[r2SCAN+rVV10] 4H-SiC(0001), with one H on each top Si atom, after replacing 1.0 H per nm² by Br, 0.98 nm² cell (remark: on the hexagonally stacked one of this polytype's two terraces; this method missed its lab check on level shifts): shift of the vacuum level from the unmodified surface (against the potential deep in the slab) = 0.15 eV
[r2SCAN ΔSCF] cubic Y2O3 [Ia-3], F on O's site next to Zr on Y's site, charge 0, on the Y site with 6 O at 2.25 to 2.33 Å, atom: Zr with 5 O at 2.07 to 2.41 Å, part of the defect (remark: such values missed their lab check, which had only other elements): core-level Zr 3d binding-energy shift (relative to Zr on Y's site at charge +1) = -2.00 eV, initial-state part of the Zr 3d shift (relative to Zr on Y's site at charge +1) = -1.34 eV, final-state (screening) part of the Zr 3d shift (relative to Zr on Y's site at charge +1) = -0.66 eV
[r²SCAN] magnesium monoxide, argon at an interstitial site, lowest-energy structure on the migration pathway (remark: a rival form or path lies close; not checked against measurements): relaxation volume (charge 0) = 34.5 Å³
[r2SCAN+rVV10] amorphous InGaZnO4 with 6.9 OH per nm², reaction O-H* + O-AlEt2* → (O)2AlEt* + C2H6 (later ligand exchange; following O-H* + AlEt3 → O-AlEt2* + C2H6; the grafted Al is bonded to one O and one OH of the surface), 1.16 nm² cell (remark: this method missed its lab check on barriers; one patch of a glass that a learned potential made; other bonds change too; the path ends above the lowest product, and the step's own rise may be far lower; the products lie above the transition state; the saddle covers only part of the step): overall barrier (largest rise from any state to a later one, desorption included) = 1.18 eV
[binary-encounter-Bethe (BEB) theory on G0W0 levels//ωB97X-D3(BJ)] gaseous Ti(OH)4, name: tetrahydroxotitanium (remark: not checked against measurements): total electron-impact ionization cross section at 12 eV = 0.0701 Å², total electron-impact ionization cross section at 15 eV = 1.24 Å², total electron-impact ionization cross section at 20 eV = 3.61 Å², total electron-impact ionization cross section at 30 eV = 7.10 Å², total electron-impact ionization cross section at 50 eV = 10.5 Å², total electron-impact ionization cross section at 70 eV = 11.7 Å²
[HSE06 on r2SCAN geometries] ZnTe (F-43m) with Br on 3.12% of the Te sites (5.6×10²⁰ cm⁻³), periodic array of neutral dopants, at the undoped r2SCAN+rVV10 lattice, no spin-orbit coupling (remark: not checked against measurements): shift of the valence band edge on doping (aligned at the host's cores) = -0.071 eV, spectral weight kept by the valence band edge = 97 %, share of the valence band edge on Br = 0.6 %, shift of the conduction band edge on doping (aligned at the host's cores) = -0.241 eV, spectral weight kept by the conduction band edge = 74 %, share of the conduction band edge on Br = 3.4 %
[r2SCAN molecular dynamics] chlorinated monoclinic HfO₂(1̄11) with 2.3 terminal and 6.9 bridging Cl per nm², one impact of a neutral 15 eV Ar atom, incident along the normal, aimed at a point 0.1 Å from the highest atom, which is Cl, on a line that passes 0.07 Å from Cl 2.1 Å above the top and 0.70 Å from Hf 0.2 Å below the top, slab at 0 K, depths below the host's highest atom, negative above it (remark: the total energy wasn't well conserved; one trajectory, not a mean): kinetic energy of the slab (at 98.8 fs) = 4.96 eV, kinetic energy of the slab (at 133.9 fs) = 5.79 eV, kinetic energy of the slab (at 166.9 fs) = 6.41 eV, kinetic energy of the slab (at 208.9 fs) = 5.56 eV, kinetic energy of the slab (at 292.9 fs) = 5.45 eV
[DD-PBE0 on HSE06 geometries] gallium mononitride, platinum-on-gallium substitution, charge +2, spin 1/2, about Cs symmetry, nucleus: Pt with 4 N at 1.96 to 1.98 Å, part of the defect and with the most spin (remark: transition-metal guests' couplings missed their lab check; much of the isotropic part may be the PAW potential's error; the orbital term is left out, and may be large): isotropic ¹⁹⁵Pt hyperfine coupling a = -907 MHz
[r2SCAN ΔSCF on r2SCAN+rVV10 geometries] Ru(0001) slab with an ordered (2×2) overlayer of O adatoms in threefold hcp positions (¼ monolayer), C atom (bonded to O and 2 C; one of 2 alike) of intact adsorbed acetylacetone (enol), adsorbed at an areal density of 0.99/nm² (remark: not checked against measurements): core-level C 1s binding-energy shift (relative to C bonded to O and 2 C in gaseous Hacac, C-O 1.25 Å, C-C 1.43 to 1.50 Å, after adding the adsorbate-free surface's work function) = -1.79 eV, initial-state part of the C 1s shift (relative to C bonded to O and 2 C in gaseous Hacac, C-O 1.25 Å, C-C 1.43 to 1.50 Å, after adding the adsorbate-free surface's work function) = 1.55 eV, final-state (screening) part of the C 1s shift (relative to C bonded to O and 2 C in gaseous Hacac, C-O 1.25 Å, C-C 1.43 to 1.50 Å, after adding the adsorbate-free surface's work function) = -3.34 eV
[PBEsol ΔSCF on r2SCAN+rVV10 geometries] (101) face of alpha-cristobalite SiO₂ carrying 4.9 hydroxyls per square nanometre as single silanols, C atom (in a molecule with no bond to the surface; bonded to 3 H and Si; one of 2 alike) of intact adsorbed SiMe2(OMe)2, adsorbed at an areal density of 0.61/nm² (remark: not checked against measurements): core-level C 1s binding-energy shift (relative to C bonded to 3 H and Si in gaseous SiMe2(OMe)2) = 0.13 eV
[RPBE//rev-vdW-DF2] the reaction Al(hfac)I* → AlI* + hfac* on Al/Cu-terminated θ-CuAl2(101), hfac: hexafluoroacetylacetonate (remark: the surface itself rearranges): activation barrier from the adsorbed reactant = 1.27 eV
[HSE06] As on the Si site near the interface of SiO₂ on Si₃N₄, 1.1 Å from interface 2 in a-SiO₂, coordinated by 1 N and 3 O (remark: one site in one model; shallow levels aren't counted): stable charge with the Fermi level at the VBM of amorphous Si3N4 = 1 e, stable charge with the Fermi level at the CBM of amorphous Si3N4 = -1 e
[ωB97M-V//r2SCAN+rVV10 with a CCSD(T) cluster correction] otherwise hydrogen-covered silicon (001)-(2×1) surface, reaction I* + H* → HI(g) (recombinative desorption) at the two atoms of one dimer (Si-I and Ge-H), 2.36 nm² supercell (remark: not checked against measurements): reaction energy (to the separated products) = 2.85 eV, reaction energy (to the adsorbed products, before desorption) = 2.39 eV, desorption energy of the gaseous product = 0.46 eV
[PBEsol] cluster of 6 Co atoms on the bare RuAl(110) surface, lowest-energy structure lying parallel to the surface: shortest Co-Co distance within the cluster = 2.29 Å, shortest distance to a surface Ru atom = 2.31 Å, net Bader charge on the cluster = -0.94 e, net Hirshfeld spin moment on the cluster = 11.0 μB, adhesion energy against the free cluster frozen in this shape (positive if bound) = 15.20 eV
[r2SCAN ΔSCF on r2SCAN+rVV10 geometries] bare TiN(100), surface Ti atom (bonded to 5 N, and to N of the adsorbate; 0.2 Å above the adsorbate-free surface's top heavy atom) beside the adsorbed product of the step SiH3(NiPr2) → SiH3* + NiPr2*, coverage 0.86 per nm² (remark: its lab check passed, but had no case like this; its calibration, in a metal, may not carry over; the product may have lower forms): core-level Ti 2p3/2 binding energy (from the Fermi level, calibrated to one measured line) = 455.33 eV
[r2SCAN + T-matrix and Boltzmann transport] wurtzite BeO [P63mc], interstitial N, charge -1, no free-carrier scattering, 1e20 defects/cm³ (remark: this method missed its lab check on dopants that give free carriers; the defect's scattering is probably a little low): mean phonon-defect scattering rate from the force-constant change alone (3 THz) = 2.6 ns⁻¹, mean phonon-defect scattering rate from the force-constant change alone (4 THz) = 9.8 ns⁻¹, mean phonon-defect scattering rate from the force-constant change alone (6 THz) = 160 ns⁻¹, mean phonon-defect scattering rate from the force-constant change alone (8 THz) = 160 ns⁻¹, mean phonon-defect scattering rate from the force-constant change alone (12 THz) = 130 ns⁻¹, mean phonon-defect scattering rate from the force-constant change alone (16 THz) = 140 ns⁻¹
[RPBE on rescaled r2SCAN geometries] ScAl [Pm3̄m], S bound to the Al vacancy, S adjacent to 1 Al and 4 Sc (remark: not checked against measurements): binding energy of interstitial S to the vacancy (positive if they attract, without zero-point energy) = 1.43 eV, binding energy of interstitial S to the vacancy (positive if they attract, with zero-point energy from r2SCAN) = 1.44 eV
[HSE06 ΔSCF on r2SCAN geometries] amorphous oxide of In and Zn in the atomic ratio 5:1, Zn atom (neighbours O at 2.03, 2.09, 2.10 and 2.15 Å; H at 1.76 Å; nearest metal Zn at 2.79 Å; 1.76 Å from the defect) at interstitial H (charge -1; as H on metal; nearest metals Zn at 1.8 Å, In at 2.0 Å, In at 3.3 Å, In at 3.3 Å and In at 3.4 Å) (remark: not checked against measurements; a learned potential made the glass; usually not the lowest form at this charge; without the cell's charged background, about 0.2 eV higher per unit of positive charge): core-level Zn 2p binding-energy shift (relative to its element's mean in the defect-free film) = -0.09 eV
[r²SCAN] CuAu-I ordered InGaAs2 [P-4m2], vacancy of As next to interstitial H, In and Ga in alternate (001) planes (the real alloy is mostly random), charge +2, C2v symmetry, local vibrational mode: the 3rd highest of 3, a bend or wag of H across its bonds to In and In (remark: the structure may be metastable in r2SCAN): share of the mode's kinetic energy (on the defect's H) = 0.99, angle of the motion from the c axis (for the defect's H) = 90 degrees
[r2SCAN+rVV10//rev-vdW-DF2] reaction Co(tmeda)Cl2* → Co(CH3N(CH2)CH2CH2N(CH3)CH3)Cl2* + H* on Co/Si-terminated CoSi(100) precovered with 3.8 I per nm², 1.56 nm² cell, tmeda: tetramethylethylenediamine (remark: the same calculation in rev-vdW-DF2 missed its lab check on clean surfaces' barriers; the search may have missed a lower arrangement of the layer; the clean surface was searched harder than the layer; the slab's lower magnetic state isn't used; may be off by tenths of an eV, from the treatment of spin; it binds differently on the clean surface): energy of the transition state less that on the clean surface, both relative to the gas = 1.26 eV
[r²SCAN] scandium trialuminide [Pm3̄m], vacancy–nitrogen complex (V_Sc–Nᵢ): relaxation volume (216-site supercell) = -4.1 Å³, distance from the defect atom to the nearest Al atom = 1.96 Å, distance from the N defect atom to the center of the vacant site = 1.96 Å, Bader charge of the N defect atom = -2.70 e
[r2SCAN+rVV10] polar orthorhombic (Pca21) HfO₂ with Lu on 6.25% of the cation sites and compensating vacancies on 1.56% of the O sites, (111)-oriented film at +2% epitaxial strain, biaxial, one Hf₃₀Lu₂O₆₃ special quasirandom structure, uniform switching in which polar layers become spacers and vice versa (remark: another path to the same state is lower): volume per cation site (at the transition state) = 35.54 Å³, computed band gap (at the transition state) = 4.0 eV
[harmonic transition-state theory on RPBE//rev-vdW-DF2] splitting of Si₃H₈* into SiH₃SiH₂* and SiH₃* on the silicon-terminated (101̄2) face of TaSi₂ already carrying 7.9 adsorbed bromine atoms per square nanometer, supercell area of 1.53 nm² (remark: the layer has a lower arrangement that the search missed; the surface itself rearranges; the layer rearranges into a higher form than its reference, and a lower one may exist; may include a further rebuilding of the surface; only an estimate, as no saddle converged): log10 of the reaction probability per collision from the gas (300 °C, if the layer doesn't block it) = -41.7
[r²SCAN] wolfram [Im3̄m], ordered Au-for-W substitution (1 per 16 W sites), W₁₅Au (Pm-3m), neutral cell, [100] uniaxial tension with lateral and shear stresses relaxed: transverse strain (perpendicular to the load and to [010], at 15% tensile strain) = -5.1 %, transverse strain (perpendicular to the load and to [010], at 16.3% tensile strain) = -5.6 %, transverse strain (perpendicular to the load and to [010], at 17.5% tensile strain) = -6.0 %, transverse strain (perpendicular to the load and to [010], at 18.1% tensile strain) = -6.3 %, transverse strain (perpendicular to the load and to [010], at 18.8% tensile strain) = -6.7 %, transverse strain (perpendicular to the load and to [010], at 20% tensile strain) = -7.3 %
[ωB97M-V//ωB97X-D3(BJ)] reaction MoCl₅(py)(g) + e⁻ → MoCl₄(py)(g) + Cl⁻(g), py: pyridine (remark: not checked against measurements): thermochemical threshold energy at 0 K = -1.94 eV
[transition-state theory on r2SCAN+rVV10] Fe_1 on Cu(110) (remark: this method missed its lab check on barriers; the adatom is metastable, as it's lower once it enters or rearranges the surface): rate per path of hopping in the easiest direction (25 °C) = 490000 s⁻¹, rate per path of hopping in the easiest direction (100 °C) = 1.1e+07 s⁻¹, rate per path of hopping in the easiest direction (250 °C) = 4.1e+08 s⁻¹, rate per path of hopping in the easiest direction (400 °C) = 3e+09 s⁻¹
[LAK on r2SCAN geometries] In₂O₃ in the amorphous phase, In atom (bonded to 6 O at 2.03 to 2.41 Å), quenched structure 6, no defects (remark: such values missed their lab check, which had only other elements; a learned potential made the glass): quadrupole coupling C_Q of ¹¹⁵In = 287 MHz
[DD-PBE0 on HSE06 geometries] alpha-aluminum(III) oxide, oxygen–germanium complex (Oᵢ–Ge_Al), charge 0, spin 1/2, about C1 symmetry, nucleus: O with 4 Al at 1.82 to 1.99 Å, 2.16 Å from the atom with the most spin (remark: this charge is never the stable one): isotropic ¹⁷O hyperfine coupling a = -30.2 MHz, axial ¹⁷O hyperfine coupling b (A∥ = a + 2b) = -7.59 MHz, quadrupole coupling eQVzz/h of ¹⁷O = 2.12 MHz, net spin on the atom (in its Voronoi cell) = 0.041 electrons
[RPBE + harmonic transition-state theory on rescaled r2SCAN geometries and vibrations] additional Cl atom in a-W₃₆Si₁₄N₅₀, over-barrier hopping only, averaged over simulation cells (remark: not checked against measurements; a cell of the glass isn't fully settled; the settled glass's own saddles weren't calculated, which makes the barrier unsure; mostly host atoms move at a saddle, so the prefactor is poor; leaves out a cell with no converged saddle; for H in metallic glasses such barriers are mostly above the measured ones; a learned potential made the glass; may be off by several orders of magnitude): log10 of the diffusivity in m²/s (25 °C) = -73.0, log10 of the diffusivity in m²/s (100 °C) = -59.8, log10 of the diffusivity in m²/s (400 °C) = -36.3
[r2SCAN-D4/SMD//B3LYP-D4] the aqueous cleavage of the Si-H bond of Si(SiH3)(SnH3)(OH)-H (a cluster model of SiGeSn) by F⁻, 3 further explicit waters, etchant at 1 mol/L, associative path (remark: this method missed its lab check): Gibbs energy barrier at 25 °C (largest rise from the reactants or any minimum reached first) = 63.9 kJ/mol, log10 of the Eyring rate per bond in s⁻¹ (25 °C, 1 mol/L of etchant) = 1.6
[r2SCAN with semicore states] amorphous oxide of In and Zn in the atomic ratio 1:2, O atom (bonded to 2 In and 2 Zn at 1.93 to 2.30 Å) (the lower in coupling of 2 such), quenched structure 4, no defects (remark: such values missed their lab check; a learned potential made the glass): quadrupole coupling C_Q of ¹⁷O = 2.09 MHz
[HSE06] V_O in amorphous In-Mg-Zn-O (In:Mg:Zn = 3:1:2 at. ratio) (remark: a learned potential made the glass; not checked against measurements): standard deviation over sites of the lowest single-hop barrier (charge +2, the vacancy moves) = 0.31 eV